When Na3Tl3CaBr8 (R-3m) is calculated with r²SCAN+rVV10 shifted to the HSE06 gap, the photon energy hν at the 1 per micron onset of direct absorption is 4.43 eV, the theoretical E_onset − Eg is 0.86 eV, the photon energy hν at the 10 per micron onset of direct absorption is 4.70 eV, the linear absorption coefficient (direct transitions, 589 nm) is 0.00 per μm and the η_max of an ideal 0.5 μm thick solar cell (direct transitions only) is 0.0 %.
When rhombohedral Sn2O3 (R-3, no. 148) is calculated with r²SCAN+rVV10, the E(VB) − E(VB−1) is 2.06 eV.
When cubic LiCu2Ge (Fm-3m, no. 225) is calculated with DFT (r2SCAN), the bulk modulus B is 103 GPa.
When monoclinic Tc2O3Br4 (C2/m, no. 12) is calculated with DFT (r2SCAN), the mean local plus induced spin moment per Tc atom is 1.34 μB.
We ran hybrid DFT (HSE06) on Sr3Sc2Ge3O12 garnet and found that its theoretical VBM–CBM gap is 5.24 eV.
We ran DFT (r2SCAN) on tetragonal La2IrGa10 (I4/mmm, no. 139) and found that its density of states at the Fermi energy is 0.29 per eV per atom.
We ran DFT (r2SCAN) on La5In4 (C2/m) and found that its formation enthalpy is -0.58 eV per atom.
We ran DFT (r2SCAN) on tetragonal Hf2TiIn (P4/mmm, no. 123) and found that its theoretical VBM–CBM gap is 0.00 eV.